Crystal, Case, Theory, Remark, Result
2H-aluminum nitride, "Ga(Al)-Ca(Al) complex, q = +1, S = 1, approximate C1 symmetry", hybrid DFT (HSE06), -, sum of Al atomic spin populations 0.00 electrons; sum of Ca atomic spin populations 0.10 electrons; sum of Ga atomic spin populations -0.01 electrons; sum of N atomic spin populations 1.91 electrons
sapphire (alumina), "Zn(Al)-C(Al) complex, defect charge +3, electron spin 3/2, point symmetry ~C3", hybrid DFT (HSE06), a state with opposed spins is lower; the ground state is unsure, sum of Al atomic spin populations -0.04 electrons; sum of C atomic spin populations 0.00 electrons; sum of O atomic spin populations 3.04 electrons; sum of Zn atomic spin populations 0.00 electrons